Computed values

r2SCAN+rVV10 run on RbBCl4 (space group P-421c) finished: effective mass of electrons = 0.86 m0
r2SCAN+rVV10 run on Rb2TlAlSb2 (space group Ibam, No. 72) finished: n(Rb 4p) per atom summed over filled states = 6.0, VBM-referenced center of mass of the occupied Rb 4p partial DOS = -12.68 eV, n(Tl 6s) per atom summed over filled states = 1.8, VBM-referenced center of mass of the occupied Tl 6s partial DOS = -5.73 eV, n(Tl 6p) per atom summed over filled states = 1.4, n(Al 3p) per atom summed over filled states = 1.9
r2SCAN meta-GGA run on alpha-zinc phosphate finished: Bader partial charge averaged over Zn sites = 1.42 e, Bader partial charge averaged over P sites = 3.88 e, Bader partial charge averaged over O sites = -1.50 e
r2SCAN+rVV10 run on C7H5ClN4O (space group P21/c) finished: average volume per atom = 10.9 Å³ per atom
r2SCAN meta-GGA run on Y3Mg3ZnAl2 (space group P-62m, No. 189) finished: principal EFG component Vzz at the Zn site = -0.94 ×10²¹ V/m², quadrupole asymmetry parameter for zinc = 0.00, Zn quadrupolar coupling magnitude = 2.78 MHz, highest zero-field quadrupole resonance frequency of the Zn nuclei = 0.834 MHz, principal EFG component Vzz at the Al site = -1.36 ×10²¹ V/m², quadrupole asymmetry parameter for aluminum = 0.00
r2SCAN meta-GGA run on Y2ScAl (space group Imm2) (remark: metallic, and in good metals electrons carry most of the heat) finished: K/G = 1.43, longitudinal speed of sound = 5.18 km s⁻¹, shear-wave speed cs = 3.12 km s⁻¹, Debye-averaged speed of sound = 3.45 km s⁻¹, Debye temp. = 345 K, minimum lattice thermal conductivity κ_min = 0.72 W/(m K)
r2SCAN+rVV10 run on PbPdPaSe3 (space group P21/m, No. 11) finished: hole mass mh at 19 degrees from [101] = 12 m0, hole mass along the b-axis = 32 m0, hole mass mh at 4 degrees from [10−1] = 37 m0
r2SCAN meta-GGA run on SrScAsO (space group Pmc21, No. 26) finished: effective mass of electrons = 1.50 m0
r2SCAN+U+rVV10 run on molybdenum oxytrifluoride (MoOF3) (space group Cm, No. 8) finished: electron m* at 2° relative to [10−1] = 2.5 m0, electron effective mass along b = 25 m0
r2SCAN meta-GGA run on SrRh2GaSi (space group P4/nmm) finished: minimum rhodium–silicon bond distance d_min = 2.42 Å, minimum rhodium–gallium bond distance d_min = 2.55 Å, minimum strontium–rhodium bond distance d_min = 3.18 Å
r2SCAN meta-GGA run on Ca2Ru3B5 (space group C2, No. 5) finished: n(Ru 4d) per atom summed over filled states = 7.3, band center ε_4d − EF of occupied Ru states = -3.29 eV, n(B 2p) per atom summed over filled states = 2.5, band center ε_2p − EF of occupied B states = -4.12 eV
r2SCAN shifted to the HSE06 gap run on AgMg2GaS4 (space group I-42m, No. 121) finished: ordinary-ray index of refraction at a wavelength of 589 nm = 2.28, RI at 589 nm (along c) = 2.23